Relaxed structures from a DFT study of Y2O3 (Ia-3); bixbyite-type structure, in shear on (011) along [100]

They can include metastable forms, forms that only their symmetry keeps from distorting, and reference structures, such as a clean host or a free molecule. Many lattices were held, and may come from another functional.

The crystal (Y2O3), relaxed in r2SCAN with the lattice free:
{"group": "Ia-3", "cell": {"a": 10.613}, "sites": [["O", "48e", 0.0983, 0.1408, 0.6299], ["Y", "8a", 0, 0, 0], ["Y", "24d", 0, 0.25, 0.2825]]}

The crystal (Y2O3), relaxed in r2SCAN with its shear strain held at 1.4% and its other strains free:
{"group": "P-1", "cell": {"a": 9.13, "b": 9.191, "c": 9.191, "alpha": 109.48, "beta": 109.2, "gamma": 109.2}, "sites": [["O", "2i", 0.0105, 0.0418, 0.2715], ["O", "2i", 0.0317, 0.4899, 0.7611], ["O", "2i", 0.0411, 0.2709, 0.0098], ["O", "2i", 0.2271, 0.2703, 0.738], ["O", "2i", 0.2283, 0.4568, 0.4687], ["O", "2i", 0.2402, 0.9686, 0.5112], ["O", "2i", 0.2621, 0.7726, 0.7302], ["O", "2i", 0.2697, 0.7378, 0.228], ["O", "2i", 0.2707, 0.0109, 0.0419], ["O", "2i", 0.4561, 0.468, 0.2288], ["O", "2i", 0.4684, 0.2292, 0.4569], ["O", "2i", 0.4888, 0.7609, 0.0321], ["Y", "1b", 0, 0, 0.5], ["Y", "1c", 0, 0.5, 0], ["Y", "1d", 0.5, 0, 0], ["Y", "1h", 0.5, 0.5, 0.5], ["Y", "2i", 0.0321, 0.7504, 0.7826], ["Y", "2i", 0.2184, 0.9674, 0.2501], ["Y", "2i", 0.2485, 0.7165, 0.467], ["Y", "2i", 0.2497, 0.2175, 0.967], ["Y", "2i", 0.2835, 0.5335, 0.751], ["Y", "2i", 0.467, 0.2495, 0.7166]]}

The crystal (Y2O3), relaxed in r2SCAN with its shear strain held at 3.5% and its other strains free:
{"group": "P-1", "cell": {"a": 9.04, "b": 9.193, "c": 9.193, "alpha": 109.52, "beta": 108.77, "gamma": 108.77}, "sites": [["O", "2i", 0.01, 0.2713, 0.0407], ["O", "2i", 0.0318, 0.7614, 0.4911], ["O", "2i", 0.0388, 0.0081, 0.2697], ["O", "2i", 0.2255, 0.7366, 0.2699], ["O", "2i", 0.2269, 0.4693, 0.4559], ["O", "2i", 0.242, 0.5117, 0.969], ["O", "2i", 0.2636, 0.7315, 0.7737], ["O", "2i", 0.2682, 0.2278, 0.7359], ["O", "2i", 0.2689, 0.041, 0.0111], ["O", "2i", 0.454, 0.228, 0.4676], ["O", "2i", 0.4687, 0.4561, 0.2292], ["O", "2i", 0.4882, 0.033, 0.7611], ["Y", "1b", 0, 0, 0.5], ["Y", "1c", 0, 0.5, 0], ["Y", "1d", 0.5, 0, 0], ["Y", "1h", 0.5, 0.5, 0.5], ["Y", "2i", 0.0312, 0.7825, 0.751], ["Y", "2i", 0.2201, 0.2503, 0.9674], ["Y", "2i", 0.2462, 0.4663, 0.715], ["Y", "2i", 0.2491, 0.9662, 0.2176], ["Y", "2i", 0.285, 0.7526, 0.535], ["Y", "2i", 0.4664, 0.7152, 0.2489]]}

The crystal (Y2O3), relaxed in r2SCAN with its shear strain held at 7% and its other strains free:
{"group": "P-1", "cell": {"a": 8.889, "b": 9.2, "c": 9.2, "alpha": 109.68, "beta": 108.0, "gamma": 108.02}, "sites": [["O", "2i", 0.0094, 0.2713, 0.0392], ["O", "2i", 0.0315, 0.7617, 0.4931], ["O", "2i", 0.0349, 0.0054, 0.2676], ["O", "2i", 0.2229, 0.7347, 0.2696], ["O", "2i", 0.2247, 0.4708, 0.4548], ["O", "2i", 0.2452, 0.5126, 0.9698], ["O", "2i", 0.2656, 0.2278, 0.733], ["O", "2i", 0.2659, 0.7336, 0.7753], ["O", "2i", 0.266, 0.0399, 0.0119], ["O", "2i", 0.4507, 0.2271, 0.467], ["O", "2i", 0.4695, 0.4552, 0.2295], ["O", "2i", 0.4872, 0.0346, 0.7619], ["Y", "1b", 0, 0, 0.5], ["Y", "1c", 0, 0.5, 0], ["Y", "1d", 0.5, 0, 0], ["Y", "1h", 0.5, 0.5, 0.5], ["Y", "2i", 0.0294, 0.7824, 0.7517], ["Y", "2i", 0.2228, 0.2506, 0.9674], ["Y", "2i", 0.2424, 0.4653, 0.7129], ["Y", "2i", 0.2482, 0.9647, 0.2175], ["Y", "2i", 0.2873, 0.7551, 0.5374], ["Y", "2i", 0.4655, 0.7129, 0.248]]}

The crystal (Y2O3), relaxed in r2SCAN with its shear strain held at 10.5% and its other strains free:
{"group": "P-1", "cell": {"a": 8.74, "b": 9.209, "c": 9.211, "alpha": 109.93, "beta": 107.17, "gamma": 107.2}, "sites": [["O", "2i", 0.009, 0.2719, 0.0382], ["O", "2i", 0.0307, 0.0027, 0.2655], ["O", "2i", 0.0309, 0.7619, 0.4954], ["O", "2i", 0.2204, 0.7336, 0.2698], ["O", "2i", 0.2225, 0.4724, 0.454], ["O", "2i", 0.2486, 0.5135, 0.9706], ["O", "2i", 0.2629, 0.228, 0.7301], ["O", "2i", 0.2632, 0.0395, 0.0135], ["O", "2i", 0.2678, 0.7358, 0.7768], ["O", "2i", 0.4475, 0.2264, 0.4666], ["O", "2i", 0.4706, 0.4547, 0.2299], ["O", "2i", 0.486, 0.0365, 0.7631], ["Y", "1b", 0, 0, 0.5], ["Y", "1c", 0, 0.5, 0], ["Y", "1d", 0.5, 0, 0], ["Y", "1h", 0.5, 0.5, 0.5], ["Y", "2i", 0.0272, 0.7823, 0.7524], ["Y", "2i", 0.2258, 0.251, 0.9673], ["Y", "2i", 0.2384, 0.4646, 0.7109], ["Y", "2i", 0.2471, 0.9629, 0.2172], ["Y", "2i", 0.2894, 0.7575, 0.54], ["Y", "2i", 0.4648, 0.7105, 0.2472]]}

The crystal (Y2O3), relaxed in r2SCAN with its shear strain held at 14% and its other strains free:
{"group": "P-1", "cell": {"a": 8.593, "b": 9.223, "c": 9.226, "alpha": 110.32, "beta": 106.26, "gamma": 106.32}, "sites": [["O", "2i", 0.0088, 0.2731, 0.0375], ["O", "2i", 0.026, 0.9998, 0.2634], ["O", "2i", 0.0299, 0.7621, 0.4978], ["O", "2i", 0.2182, 0.733, 0.2705], ["O", "2i", 0.2205, 0.4746, 0.4538], ["O", "2i", 0.2522, 0.5142, 0.9716], ["O", "2i", 0.2599, 0.2284, 0.7272], ["O", "2i", 0.2604, 0.0398, 0.0159], ["O", "2i", 0.2692, 0.7379, 0.7782], ["O", "2i", 0.4446, 0.2259, 0.4663], ["O", "2i", 0.4721, 0.4546, 0.2306], ["O", "2i", 0.4848, 0.0391, 0.7652], ["Y", "1b", 0, 0, 0.5], ["Y", "1c", 0, 0.5, 0], ["Y", "1d", 0.5, 0, 0], ["Y", "1h", 0.5, 0.5, 0.5], ["Y", "2i", 0.0243, 0.782, 0.7529], ["Y", "2i", 0.2289, 0.2514, 0.967], ["Y", "2i", 0.2342, 0.464, 0.7089], ["Y", "2i", 0.2461, 0.9607, 0.2166], ["Y", "2i", 0.2912, 0.7601, 0.543], ["Y", "2i", 0.4644, 0.7078, 0.2465]]}

The crystal (Y2O3), relaxed in r2SCAN with its shear strain held at 17.5% and its other strains free:
{"group": "P-1", "cell": {"a": 8.446, "b": 9.241, "c": 9.25, "alpha": 110.99, "beta": 105.21, "gamma": 105.31}, "sites": [["O", "2i", 0.0084, 0.2747, 0.037], ["O", "2i", 0.0207, 0.9966, 0.2609], ["O", "2i", 0.0279, 0.7615, 0.4999], ["O", "2i", 0.2165, 0.7335, 0.272], ["O", "2i", 0.2188, 0.4771, 0.4541], ["O", "2i", 0.2558, 0.5143, 0.9725], ["O", "2i", 0.2568, 0.2288, 0.7237], ["O", "2i", 0.2578, 0.0416, 0.0201], ["O", "2i", 0.2693, 0.7403, 0.7792], ["O", "2i", 0.442, 0.2258, 0.4659], ["O", "2i", 0.4738, 0.4543, 0.2314], ["O", "2i", 0.4836, 0.043, 0.7691], ["Y", "1b", 0, 0, 0.5], ["Y", "1c", 0, 0.5, 0], ["Y", "1d", 0.5, 0, 0], ["Y", "1h", 0.5, 0.5, 0.5], ["Y", "2i", 0.0199, 0.7816, 0.7533], ["Y", "2i", 0.2299, 0.4637, 0.7071], ["Y", "2i", 0.2317, 0.2508, 0.9655], ["Y", "2i", 0.2451, 0.958, 0.2157], ["Y", "2i", 0.2928, 0.763, 0.5464], ["Y", "2i", 0.4639, 0.7044, 0.2458]]}

The crystal (Y2O3), relaxed in r2SCAN with its shear strain held at 21% and its other strains free:
{"group": "P-1", "cell": {"a": 8.299, "b": 9.262, "c": 9.284, "alpha": 112.05, "beta": 103.97, "gamma": 104.13}, "sites": [["O", "2i", 0.0077, 0.2768, 0.0367], ["O", "2i", 0.0144, 0.9931, 0.2579], ["O", "2i", 0.0249, 0.76, 0.5018], ["O", "2i", 0.2154, 0.7355, 0.2748], ["O", "2i", 0.2174, 0.4796, 0.4545], ["O", "2i", 0.2535, 0.2284, 0.7188], ["O", "2i", 0.2557, 0.0456, 0.027], ["O", "2i", 0.2593, 0.5137, 0.9731], ["O", "2i", 0.2678, 0.7431, 0.7799], ["O", "2i", 0.4399, 0.2257, 0.4651], ["O", "2i", 0.4763, 0.4542, 0.2324], ["O", "2i", 0.4823, 0.0486, 0.7754], ["Y", "1b", 0, 0, 0.5], ["Y", "1c", 0, 0.5, 0], ["Y", "1d", 0.5, 0, 0], ["Y", "1h", 0.5, 0.5, 0.5], ["Y", "2i", 0.0132, 0.7804, 0.7533], ["Y", "2i", 0.2257, 0.4636, 0.7053], ["Y", "2i", 0.2337, 0.2485, 0.9622], ["Y", "2i", 0.2444, 0.9551, 0.2146], ["Y", "2i", 0.2935, 0.7661, 0.5502], ["Y", "2i", 0.4633, 0.7003, 0.245]]}

The crystal (Y2O3), relaxed in r2SCAN with its shear strain held at 24.5% and its other strains free:
{"group": "P-1", "cell": {"a": 8.148, "b": 9.281, "c": 9.353, "alpha": 114.65, "beta": 102.06, "gamma": 102.36}, "sites": [["O", "2i", 0.0066, 0.2822, 0.0385], ["O", "2i", 0.007, 0.9899, 0.2538], ["O", "2i", 0.0169, 0.7528, 0.5012], ["O", "2i", 0.2178, 0.483, 0.4552], ["O", "2i", 0.2186, 0.7455, 0.2843], ["O", "2i", 0.2493, 0.2231, 0.7077], ["O", "2i", 0.2574, 0.0614, 0.0471], ["O", "2i", 0.2613, 0.749, 0.781], ["O", "2i", 0.2633, 0.5096, 0.9745], ["O", "2i", 0.4404, 0.2241, 0.4612], ["O", "2i", 0.4806, 0.0636, 0.7922], ["O", "2i", 0.4825, 0.4548, 0.2342], ["Y", "1b", 0, 0, 0.5], ["Y", "1c", 0, 0.5, 0], ["Y", "1d", 0.5, 0, 0], ["Y", "1h", 0.5, 0.5, 0.5], ["Y", "2i", 0.0035, 0.2247, 0.2484], ["Y", "2i", 0.2222, 0.4666, 0.7058], ["Y", "2i", 0.2352, 0.2413, 0.9538], ["Y", "2i", 0.247, 0.9538, 0.2151], ["Y", "2i", 0.2905, 0.7711, 0.5557], ["Y", "2i", 0.4637, 0.6953, 0.2451]]}

The crystal (Y2O3), relaxed in r2SCAN with its shear strain held at 22.75% and its other strains free:
{"group": "P-1", "cell": {"a": 8.23, "b": 9.269, "c": 9.311, "alpha": 113.08, "beta": 103.11, "gamma": 103.34}, "sites": [["O", "2i", 0.0074, 0.2791, 0.0373], ["O", "2i", 0.0107, 0.9917, 0.2559], ["O", "2i", 0.0216, 0.757, 0.5016], ["O", "2i", 0.2169, 0.7397, 0.2788], ["O", "2i", 0.2175, 0.4812, 0.4546], ["O", "2i", 0.2513, 0.2263, 0.714], ["O", "2i", 0.2569, 0.0523, 0.0356], ["O", "2i", 0.2611, 0.5122, 0.9737], ["O", "2i", 0.2651, 0.7452, 0.78], ["O", "2i", 0.4396, 0.225, 0.4634], ["O", "2i", 0.4789, 0.4547, 0.2331], ["O", "2i", 0.4816, 0.0543, 0.7818], ["Y", "1b", 0, 0, 0.5], ["Y", "1c", 0, 0.5, 0], ["Y", "1d", 0.5, 0, 0], ["Y", "1h", 0.5, 0.5, 0.5], ["Y", "2i", 0.0061, 0.7775, 0.752], ["Y", "2i", 0.2242, 0.4646, 0.7054], ["Y", "2i", 0.234, 0.2455, 0.9587], ["Y", "2i", 0.2459, 0.9554, 0.2156], ["Y", "2i", 0.2926, 0.7683, 0.5525], ["Y", "2i", 0.4634, 0.6982, 0.2446]]}

The crystal (Y2O3), relaxed in PBEsol with the lattice free:
{"group": "Ia-3", "cell": {"a": 10.544}, "sites": [["O", "48e", 0.0985, 0.1407, 0.6298], ["Y", "8a", 0, 0, 0], ["Y", "24d", 0, 0.25, 0.2828]]}

The crystal (Y2O3), relaxed in PBEsol with its shear strain held at 1.4% and its other strains free:
{"group": "P-1", "cell": {"a": 9.072, "b": 9.132, "c": 9.132, "alpha": 109.48, "beta": 109.2, "gamma": 109.2}, "sites": [["O", "2i", 0.0105, 0.0414, 0.2714], ["O", "2i", 0.0314, 0.4899, 0.761], ["O", "2i", 0.0407, 0.2708, 0.0098], ["O", "2i", 0.2272, 0.2701, 0.7381], ["O", "2i", 0.2285, 0.4571, 0.4691], ["O", "2i", 0.2404, 0.969, 0.5112], ["O", "2i", 0.262, 0.7725, 0.7305], ["O", "2i", 0.2695, 0.7378, 0.2281], ["O", "2i", 0.2705, 0.0109, 0.0415], ["O", "2i", 0.4563, 0.4684, 0.2289], ["O", "2i", 0.4688, 0.2294, 0.4572], ["O", "2i", 0.4887, 0.7608, 0.0318], ["Y", "1b", 0, 0, 0.5], ["Y", "1c", 0, 0.5, 0], ["Y", "1d", 0.5, 0, 0], ["Y", "1h", 0.5, 0.5, 0.5], ["Y", "2i", 0.0323, 0.7504, 0.7828], ["Y", "2i", 0.2183, 0.9672, 0.2501], ["Y", "2i", 0.2485, 0.7162, 0.4668], ["Y", "2i", 0.2496, 0.2173, 0.9667], ["Y", "2i", 0.2838, 0.5337, 0.751], ["Y", "2i", 0.4668, 0.2495, 0.7163]]}

The crystal (Y2O3), relaxed in PBEsol with its shear strain held at 3.5% and its other strains free:
{"group": "P-1", "cell": {"a": 8.981, "b": 9.134, "c": 9.134, "alpha": 109.53, "beta": 108.77, "gamma": 108.77}, "sites": [["O", "2i", 0.01, 0.2712, 0.0403], ["O", "2i", 0.0314, 0.7612, 0.4911], ["O", "2i", 0.0383, 0.008, 0.2694], ["O", "2i", 0.2254, 0.7367, 0.2697], ["O", "2i", 0.227, 0.4697, 0.4561], ["O", "2i", 0.2423, 0.5118, 0.9694], ["O", "2i", 0.2636, 0.7318, 0.7737], ["O", "2i", 0.2679, 0.2279, 0.7359], ["O", "2i", 0.2687, 0.0405, 0.0111], ["O", "2i", 0.4541, 0.2282, 0.4679], ["O", "2i", 0.4691, 0.4563, 0.2294], ["O", "2i", 0.4881, 0.0326, 0.7609], ["Y", "1b", 0, 0, 0.5], ["Y", "1c", 0, 0.5, 0], ["Y", "1d", 0.5, 0, 0], ["Y", "1h", 0.5, 0.5, 0.5], ["Y", "2i", 0.0314, 0.7827, 0.751], ["Y", "2i", 0.2199, 0.2502, 0.9672], ["Y", "2i", 0.2461, 0.466, 0.7148], ["Y", "2i", 0.249, 0.9659, 0.2174], ["Y", "2i", 0.2853, 0.7526, 0.5352], ["Y", "2i", 0.4662, 0.7149, 0.2489]]}

The crystal (Y2O3), relaxed in PBEsol with its shear strain held at 7% and its other strains free:
{"group": "P-1", "cell": {"a": 8.831, "b": 9.14, "c": 9.141, "alpha": 109.68, "beta": 108.0, "gamma": 108.02}, "sites": [["O", "2i", 0.0093, 0.2711, 0.0387], ["O", "2i", 0.0311, 0.7616, 0.4932], ["O", "2i", 0.0341, 0.0052, 0.2672], ["O", "2i", 0.2227, 0.7347, 0.2694], ["O", "2i", 0.2247, 0.4712, 0.4549], ["O", "2i", 0.2456, 0.5127, 0.9702], ["O", "2i", 0.2652, 0.2278, 0.7329], ["O", "2i", 0.2656, 0.0393, 0.0118], ["O", "2i", 0.266, 0.734, 0.7754], ["O", "2i", 0.4506, 0.2272, 0.4673], ["O", "2i", 0.4699, 0.4553, 0.2296], ["O", "2i", 0.487, 0.0343, 0.7616], ["Y", "1b", 0, 0, 0.5], ["Y", "1c", 0, 0.5, 0], ["Y", "1d", 0.5, 0, 0], ["Y", "1h", 0.5, 0.5, 0.5], ["Y", "2i", 0.0296, 0.7826, 0.7519], ["Y", "2i", 0.2227, 0.2505, 0.9671], ["Y", "2i", 0.2422, 0.4651, 0.7125], ["Y", "2i", 0.248, 0.9643, 0.2173], ["Y", "2i", 0.2876, 0.7553, 0.5379], ["Y", "2i", 0.4653, 0.7126, 0.248]]}

The crystal (Y2O3), relaxed in PBEsol with its shear strain held at 10.5% and its other strains free:
{"group": "P-1", "cell": {"a": 8.683, "b": 9.151, "c": 9.152, "alpha": 109.95, "beta": 107.16, "gamma": 107.2}, "sites": [["O", "2i", 0.0087, 0.2716, 0.0375], ["O", "2i", 0.0297, 0.0023, 0.2651], ["O", "2i", 0.0305, 0.7618, 0.4955], ["O", "2i", 0.2201, 0.7334, 0.2695], ["O", "2i", 0.2225, 0.4729, 0.4541], ["O", "2i", 0.2491, 0.5135, 0.9711], ["O", "2i", 0.2624, 0.2279, 0.7299], ["O", "2i", 0.2625, 0.0386, 0.0132], ["O", "2i", 0.2681, 0.7361, 0.777], ["O", "2i", 0.4473, 0.2264, 0.4669], ["O", "2i", 0.4709, 0.4547, 0.2301], ["O", "2i", 0.4858, 0.0363, 0.7628], ["Y", "1b", 0, 0, 0.5], ["Y", "1c", 0, 0.5, 0], ["Y", "1d", 0.5, 0, 0], ["Y", "1h", 0.5, 0.5, 0.5], ["Y", "2i", 0.0274, 0.7824, 0.7525], ["Y", "2i", 0.2258, 0.2509, 0.9671], ["Y", "2i", 0.2381, 0.4643, 0.7105], ["Y", "2i", 0.2469, 0.9624, 0.217], ["Y", "2i", 0.2898, 0.7578, 0.5405], ["Y", "2i", 0.4647, 0.7101, 0.2472]]}

The crystal (Y2O3), relaxed in PBEsol with its shear strain held at 14% and its other strains free:
{"group": "P-1", "cell": {"a": 8.535, "b": 9.164, "c": 9.167, "alpha": 110.37, "beta": 106.24, "gamma": 106.3}, "sites": [["O", "2i", 0.0083, 0.2727, 0.0366], ["O", "2i", 0.0248, 0.9993, 0.2628], ["O", "2i", 0.0294, 0.7618, 0.4979], ["O", "2i", 0.2177, 0.7328, 0.2702], ["O", "2i", 0.2205, 0.4751, 0.4539], ["O", "2i", 0.2527, 0.5141, 0.9719], ["O", "2i", 0.2595, 0.2283, 0.7269], ["O", "2i", 0.2595, 0.0388, 0.0156], ["O", "2i", 0.2696, 0.7384, 0.7785], ["O", "2i", 0.4443, 0.226, 0.4666], ["O", "2i", 0.4723, 0.4543, 0.2307], ["O", "2i", 0.4845, 0.0389, 0.7649], ["Y", "1b", 0, 0, 0.5], ["Y", "1c", 0, 0.5, 0], ["Y", "1d", 0.5, 0, 0], ["Y", "1h", 0.5, 0.5, 0.5], ["Y", "2i", 0.0244, 0.7822, 0.7531], ["Y", "2i", 0.2288, 0.2512, 0.9666], ["Y", "2i", 0.2338, 0.4637, 0.7084], ["Y", "2i", 0.2457, 0.9602, 0.2164], ["Y", "2i", 0.2916, 0.7604, 0.5434], ["Y", "2i", 0.4641, 0.7072, 0.2464]]}

The crystal (Y2O3), relaxed in PBEsol with its shear strain held at 17.5% and its other strains free:
{"group": "P-1", "cell": {"a": 8.388, "b": 9.181, "c": 9.19, "alpha": 111.02, "beta": 105.2, "gamma": 105.3}, "sites": [["O", "2i", 0.0079, 0.2741, 0.036], ["O", "2i", 0.0194, 0.9961, 0.2604], ["O", "2i", 0.0275, 0.7613, 0.5001], ["O", "2i", 0.2157, 0.733, 0.2717], ["O", "2i", 0.2186, 0.4774, 0.4541], ["O", "2i", 0.2564, 0.2287, 0.7234], ["O", "2i", 0.2565, 0.5143, 0.9729], ["O", "2i", 0.2568, 0.0404, 0.0195], ["O", "2i", 0.2699, 0.7407, 0.7795], ["O", "2i", 0.4414, 0.2258, 0.4661], ["O", "2i", 0.474, 0.4541, 0.2314], ["O", "2i", 0.4831, 0.0424, 0.7685], ["Y", "1b", 0, 0, 0.5], ["Y", "1c", 0, 0.5, 0], ["Y", "1d", 0.5, 0, 0], ["Y", "1h", 0.5, 0.5, 0.5], ["Y", "2i", 0.0204, 0.782, 0.7537], ["Y", "2i", 0.2295, 0.4633, 0.7065], ["Y", "2i", 0.2317, 0.2507, 0.9652], ["Y", "2i", 0.2446, 0.9574, 0.2155], ["Y", "2i", 0.2932, 0.7631, 0.5467], ["Y", "2i", 0.4636, 0.704, 0.2458]]}

The crystal (Y2O3), relaxed in PBEsol with its shear strain held at 21% and its other strains free:
{"group": "P-1", "cell": {"a": 8.239, "b": 9.202, "c": 9.227, "alpha": 112.21, "beta": 103.91, "gamma": 104.08}, "sites": [["O", "2i", 0.007, 0.2763, 0.0357], ["O", "2i", 0.0128, 0.9923, 0.2572], ["O", "2i", 0.024, 0.7595, 0.5019], ["O", "2i", 0.2146, 0.735, 0.2748], ["O", "2i", 0.2171, 0.48, 0.4545], ["O", "2i", 0.2528, 0.2279, 0.7177], ["O", "2i", 0.2546, 0.045, 0.0271], ["O", "2i", 0.2601, 0.5134, 0.9736], ["O", "2i", 0.2681, 0.7438, 0.7804], ["O", "2i", 0.4395, 0.2258, 0.4652], ["O", "2i", 0.4768, 0.4538, 0.2324], ["O", "2i", 0.4818, 0.0488, 0.7755], ["Y", "1b", 0, 0, 0.5], ["Y", "1c", 0, 0.5, 0], ["Y", "1d", 0.5, 0, 0], ["Y", "1h", 0.5, 0.5, 0.5], ["Y", "2i", 0.013, 0.7808, 0.7538], ["Y", "2i", 0.2251, 0.4636, 0.7049], ["Y", "2i", 0.2337, 0.248, 0.9613], ["Y", "2i", 0.244, 0.9542, 0.2144], ["Y", "2i", 0.2938, 0.7668, 0.551], ["Y", "2i", 0.4631, 0.6995, 0.245]]}

The crystal (Y2O3), relaxed in PBEsol with its shear strain held at 24.5% and its other strains free:
{"group": "P-1", "cell": {"a": 8.094, "b": 9.219, "c": 9.292, "alpha": 114.8, "beta": 101.97, "gamma": 102.32}, "sites": [["O", "2i", 0.0054, 0.9896, 0.2532], ["O", "2i", 0.0062, 0.2817, 0.0376], ["O", "2i", 0.0159, 0.7518, 0.5009], ["O", "2i", 0.2179, 0.7453, 0.2846], ["O", "2i", 0.2179, 0.484, 0.4558], ["O", "2i", 0.2487, 0.2228, 0.7069], ["O", "2i", 0.2578, 0.0624, 0.0488], ["O", "2i", 0.2611, 0.7498, 0.7817], ["O", "2i", 0.2643, 0.5097, 0.9752], ["O", "2i", 0.44, 0.224, 0.4613], ["O", "2i", 0.4801, 0.0635, 0.7919], ["O", "2i", 0.4823, 0.454, 0.2338], ["Y", "1b", 0, 0, 0.5], ["Y", "1c", 0, 0.5, 0], ["Y", "1d", 0.5, 0, 0], ["Y", "1h", 0.5, 0.5, 0.5], ["Y", "2i", 0.0045, 0.2252, 0.2484], ["Y", "2i", 0.2222, 0.467, 0.7061], ["Y", "2i", 0.2357, 0.2414, 0.9536], ["Y", "2i", 0.2474, 0.9543, 0.2163], ["Y", "2i", 0.2909, 0.7721, 0.5569], ["Y", "2i", 0.4636, 0.6951, 0.2453]]}

The crystal (Y2O3), relaxed in PBEsol with its shear strain held at 22.75% and its other strains free:
{"group": "P-1", "cell": {"a": 8.17, "b": 9.21, "c": 9.252, "alpha": 113.15, "beta": 103.09, "gamma": 103.33}, "sites": [["O", "2i", 0.0066, 0.2782, 0.0361], ["O", "2i", 0.0093, 0.9911, 0.2555], ["O", "2i", 0.0211, 0.7569, 0.5019], ["O", "2i", 0.2157, 0.7386, 0.2783], ["O", "2i", 0.217, 0.4816, 0.4547], ["O", "2i", 0.2509, 0.2263, 0.7135], ["O", "2i", 0.2558, 0.0513, 0.0352], ["O", "2i", 0.262, 0.5122, 0.9742], ["O", "2i", 0.2655, 0.7458, 0.7806], ["O", "2i", 0.439, 0.2252, 0.4637], ["O", "2i", 0.4791, 0.454, 0.2331], ["O", "2i", 0.481, 0.0539, 0.7811], ["Y", "1b", 0, 0, 0.5], ["Y", "1c", 0, 0.5, 0], ["Y", "1d", 0.5, 0, 0], ["Y", "1h", 0.5, 0.5, 0.5], ["Y", "2i", 0.0063, 0.7781, 0.7526], ["Y", "2i", 0.2236, 0.4644, 0.7049], ["Y", "2i", 0.2341, 0.2454, 0.9582], ["Y", "2i", 0.2453, 0.9544, 0.2153], ["Y", "2i", 0.2932, 0.769, 0.5533], ["Y", "2i", 0.463, 0.6974, 0.2447]]}

The crystal (Y2O3), relaxed in RPBE with the lattice free:
{"group": "Ia-3", "cell": {"a": 10.743}, "sites": [["O", "48e", 0.1092, 0.1518, 0.62], ["Y", "8b", 0.25, 0.25, 0.25], ["Y", "24d", 0, 0.25, 0.4671]]}

The crystal (Y2O3), relaxed in RPBE with its shear strain held at 1.4% and its other strains free:
{"group": "P-1", "cell": {"a": 9.243, "b": 9.304, "c": 9.304, "alpha": 109.48, "beta": 109.2, "gamma": 109.2}, "sites": [["O", "2i", 0.0105, 0.042, 0.2716], ["O", "2i", 0.0319, 0.4899, 0.7612], ["O", "2i", 0.0414, 0.2711, 0.0099], ["O", "2i", 0.2273, 0.2704, 0.7381], ["O", "2i", 0.2283, 0.4568, 0.4685], ["O", "2i", 0.24, 0.9683, 0.511], ["O", "2i", 0.2619, 0.7725, 0.73], ["O", "2i", 0.2699, 0.7378, 0.228], ["O", "2i", 0.2708, 0.0108, 0.0421], ["O", "2i", 0.4563, 0.468, 0.2288], ["O", "2i", 0.4684, 0.2291, 0.4569], ["O", "2i", 0.489, 0.7611, 0.0322], ["Y", "1b", 0, 0, 0.5], ["Y", "1c", 0, 0.5, 0], ["Y", "1d", 0.5, 0, 0], ["Y", "1h", 0.5, 0.5, 0.5], ["Y", "2i", 0.0324, 0.7503, 0.7829], ["Y", "2i", 0.218, 0.9671, 0.2501], ["Y", "2i", 0.2487, 0.7163, 0.4666], ["Y", "2i", 0.2497, 0.2172, 0.9667], ["Y", "2i", 0.2838, 0.5337, 0.7509], ["Y", "2i", 0.4666, 0.2496, 0.7163]]}

The crystal (Y2O3), relaxed in RPBE with its shear strain held at 3.5% and its other strains free:
{"group": "P-1", "cell": {"a": 9.152, "b": 9.306, "c": 9.306, "alpha": 109.51, "beta": 108.77, "gamma": 108.78}, "sites": [["O", "2i", 0.0103, 0.2713, 0.0411], ["O", "2i", 0.032, 0.7615, 0.4909], ["O", "2i", 0.0396, 0.0086, 0.27], ["O", "2i", 0.2259, 0.7368, 0.2699], ["O", "2i", 0.227, 0.4691, 0.456], ["O", "2i", 0.2415, 0.5114, 0.9686], ["O", "2i", 0.2633, 0.7312, 0.7734], ["O", "2i", 0.2685, 0.2278, 0.7362], ["O", "2i", 0.2693, 0.0414, 0.011], ["O", "2i", 0.4546, 0.2282, 0.4676], ["O", "2i", 0.4687, 0.4563, 0.2292], ["O", "2i", 0.4886, 0.033, 0.7613], ["Y", "1b", 0, 0, 0.5], ["Y", "1c", 0, 0.5, 0], ["Y", "1d", 0.5, 0, 0], ["Y", "1h", 0.5, 0.5, 0.5], ["Y", "2i", 0.0315, 0.7827, 0.7508], ["Y", "2i", 0.2195, 0.2502, 0.9672], ["Y", "2i", 0.2466, 0.466, 0.715], ["Y", "2i", 0.2493, 0.9661, 0.2172], ["Y", "2i", 0.2851, 0.7522, 0.5351], ["Y", "2i", 0.466, 0.715, 0.2489]]}

The crystal (Y2O3), relaxed in RPBE with its shear strain held at 7% and its other strains free:
{"group": "P-1", "cell": {"a": 9.004, "b": 9.311, "c": 9.312, "alpha": 109.62, "beta": 108.02, "gamma": 108.03}, "sites": [["O", "2i", 0.0099, 0.2714, 0.0399], ["O", "2i", 0.0319, 0.762, 0.4927], ["O", "2i", 0.0363, 0.0065, 0.2684], ["O", "2i", 0.2237, 0.7352, 0.2695], ["O", "2i", 0.225, 0.4702, 0.4551], ["O", "2i", 0.2441, 0.5121, 0.9691], ["O", "2i", 0.2651, 0.7331, 0.7747], ["O", "2i", 0.2662, 0.2276, 0.7336], ["O", "2i", 0.2669, 0.0407, 0.012], ["O", "2i", 0.452, 0.2275, 0.4672], ["O", "2i", 0.4695, 0.4558, 0.2293], ["O", "2i", 0.4879, 0.0345, 0.7622], ["Y", "1b", 0, 0, 0.5], ["Y", "1c", 0, 0.5, 0], ["Y", "1d", 0.5, 0, 0], ["Y", "1h", 0.5, 0.5, 0.5], ["Y", "2i", 0.0298, 0.7824, 0.7512], ["Y", "2i", 0.2219, 0.2504, 0.9672], ["Y", "2i", 0.2433, 0.465, 0.7132], ["Y", "2i", 0.2485, 0.9648, 0.2171], ["Y", "2i", 0.2872, 0.7544, 0.5374], ["Y", "2i", 0.465, 0.7129, 0.248]]}
